hexagonal GaN, N_i-Fe_Ga pair, charge +2, spin 2, about C1 symmetry, nucleus: Fe with 5 N at 1.93 to 2.04 Å, part of the defect and with the most spin
functional: PBEsol on HSE06 geometries
remark: may be spin-contaminated
Voronoi atomic spin population ρ: 3.252 electrons